DFT results

Crystal	Symmetry	Functional	Result
K3MnCrO8	R3m	DFT (r2SCAN)	electron density of states mass 32 m_e; effective density of conduction states at 300 K 4.6e+21 per cm³; distance to the next conduction band 0.00 eV; hole mass 3.7 m_e; hole density of states mass 5.7 m_e; effective density of valence states at 300 K 3.4e+20 per cm³
PbBeGeO4	Cm	DFT (r2SCAN)	electron density of states mass 2.8 m_e; effective density of conduction states at 300 K 1.2e+20 per cm³; distance to the next conduction band 1.47 eV; hole mass 1.8 m_e; hole density of states mass 6.6 m_e; effective density of valence states at 300 K 4.3e+20 per cm³
Mn(BF4)F	C2/c	r²SCAN+U	electron density of states mass 0.66 m_e; effective density of conduction states at 300 K 1.3e+19 per cm³; distance to the next conduction band of its spin 0.37 eV; hole mass 8.8 m_e; hole density of states mass 13 m_e; effective density of valence states at 300 K 1.2e+21 per cm³
LiTl2RhCl6	P-3m1	r²SCAN+rVV10	electron density of states mass 3.5 m_e; effective density of conduction states at 300 K 1.6e+20 per cm³; distance to the next conduction band 0.40 eV; hole mass 2.3 m_e; hole density of states mass 7.4 m_e; effective density of valence states at 300 K 5e+20 per cm³
SrFeSi4O10	P4/ncc	r²SCAN+U	electron density of states mass 0.34 m_e; effective density of conduction states at 300 K 4.9e+18 per cm³; distance to the next conduction band of its spin 0.34 eV; distance to the conduction bottom of the other spin 0.27 eV; hole density of states mass 15 m_e; effective density of valence states at 300 K 1.5e+21 per cm³
Rb2CaMnCl6	Fm-3m	r²SCAN+U+rVV10	electron density of states mass 6.3 m_e; effective density of conduction states at 300 K 4e+20 per cm³; distance to the next conduction band of its spin 0.00 eV; hole mass 12 m_e; hole density of states mass 17 m_e; effective density of valence states at 300 K 1.8e+21 per cm³
InSnS3	P-31m	r²SCAN+rVV10	electron density of states mass 0.19 m_e; effective density of conduction states at 300 K 2.1e+18 per cm³; distance to the next conduction band 1.20 eV; hole mass 1.5 m_e; hole density of states mass 6.6 m_e; effective density of valence states at 300 K 4.3e+20 per cm³
ordered InSe0.5S0.5	P3m1	r²SCAN+rVV10	electron density of states mass 0.21 m_e; effective density of conduction states at 300 K 2.4e+18 per cm³; distance to the next conduction band 2.01 eV; hole mass 0.68 m_e; hole density of states mass 1.0 m_e; effective density of valence states at 300 K 2.7e+19 per cm³
KLi4TlBi2	P4/mmm	DFT (r2SCAN)	electron density of states mass 0.27 m_e; effective density of conduction states at 300 K 3.6e+18 per cm³; distance to the next conduction band 0.20 eV; hole mass 0.11 m_e; hole density of states mass 0.44 m_e; effective density of valence states at 300 K 7.4e+18 per cm³
low-temperature argyrodite Li6PS5I	-	DFT (r2SCAN)	electron density of states mass 0.44 m_e; effective density of conduction states at 300 K 7.3e+18 per cm³; distance to the next conduction band 0.64 eV; hole mass 2.4 m_e; hole density of states mass 2.7 m_e; effective density of valence states at 300 K 1.1e+20 per cm³
AgBi6O4(AsO4)4	P-1	DFT (r2SCAN)	electron density of states mass 4.0 m_e; effective density of conduction states at 300 K 2e+20 per cm³; distance to the next conduction band of its spin 2.81 eV; distance to the conduction bottom of the other spin 2.87 eV; hole mass 14 m_e; hole density of states mass 6.7 m_e
Sr2InGaSe5	Cmc2_1	r²SCAN+rVV10	electron density of states mass 0.54 m_e; effective density of conduction states at 300 K 9.9e+18 per cm³; distance to the next conduction band 0.22 eV; hole mass 1.4 m_e; hole density of states mass 1.8 m_e; effective density of valence states at 300 K 5.9e+19 per cm³
Sr3MnTa2O9	P-3m1	r²SCAN+U	electron density of states mass 0.93 m_e; effective density of conduction states at 300 K 2.2e+19 per cm³; distance to the next conduction band of its spin 0.11 eV; hole mass 2.6 m_e; hole density of states mass 7.3 m_e; effective density of valence states at 300 K 5e+20 per cm³
NaAlF5	C2/c	DFT (r2SCAN)	electron density of states mass 6.5 m_e; effective density of conduction states at 300 K 4.2e+20 per cm³; distance to the next conduction band of its spin 0.00 eV; hole mass 8.7 m_e; hole density of states mass 7.4 m_e; effective density of valence states at 300 K 5.1e+20 per cm³
Ag5Cl2F3	C2/m	DFT (r2SCAN)	electron density of states mass 0.35 m_e; effective density of conduction states at 300 K 5.1e+18 per cm³; distance to the next conduction band 3.34 eV; hole mass 2.0 m_e; hole density of states mass 2.8 m_e; effective density of valence states at 300 K 1.2e+20 per cm³
PdSO4	C2/c	DFT (r2SCAN)	electron density of states mass 4.1 m_e; effective density of conduction states at 300 K 2.1e+20 per cm³; distance to the next conduction band 0.34 eV; hole mass 5.1 m_e; hole density of states mass 5.8 m_e; effective density of valence states at 300 K 3.5e+20 per cm³